First-principles data

AlIr [No. 221], shear displacement of 1/2[1-11] across the (110) slip plane, 3% out-of-plane tensile strain, with work against the resulting constant stress counted in the energy
functional: r²SCAN
remark: not checked against measurements; the energy rises all the way to the end
unstable stacking fault energy γ$_{usf}$ with relaxation only normal to the slip plane: 1014 mJ/m²
fractional slip displacement at the energy maximum, relaxed only along the plane normal: 1

amorphous HfO2 with 6.7 F per nm², reaction Hf* + 4 F* + 2 NH3(g) → Hf vacancy + HfF4(NH3)2(g) at a top Hf atom (originally bonded to 5 F and 1 O), 1.19 nm² cell
functional: HSE06-D3(BJ)//r2SCAN+rVV10
remark: not checked against measurements; one patch of a glass that a learned potential made; the surface is metastable, as it has a lower form
ΔE$_{overall}$ per atom removed: 2.08 eV

α-quartz SiO2(0001) with 9.7 geminal silanols per nm², then modified (OH replaced by Cl: 0.7 per nm²), recoil ejection of Cl from the surface, outermost Cl coordinated to 1 Si of the surface, kicked straight out along the normal, lateral cell area 1.44 nm², 0 K
functional: r²SCAN
remark: not checked against measurements
single-point removal energy of neutral Cl with no geometry optimization: 5.06 eV

initially bare Si0.5Ge0.5(100), with buckled dimers (p(2×2)), after adsorbing 3.3 HF per nm², 1.23 nm^2 surface supercell
functional: r2SCAN+rVV10
remark: from a provisional projection; one random arrangement of the alloy
mean ICOHP per F-Si bond, added F with 1 Si neighbors: -8.07 eV
average F–Si ICOBI of added F atoms coordinated to 1 Si: 0.66